At the ωB97X-D3(BJ) level, gaseous CF3OCF=CF2⁺ (doublet, cation of: perfluoro(methyl vinyl ether)) shows a least positive Hirshfeld charge on one F atom of -0.01 e, a most positive Hirshfeld charge on one F atom of 0.07 e, a least positive Hirshfeld charge on one C atom of 0.25 e, a most positive Hirshfeld charge on one C atom of 0.35 e, a Hirshfeld charge on the O atom of -0.07 e and a lowest Hirshfeld spin population on one F atom of 0.00.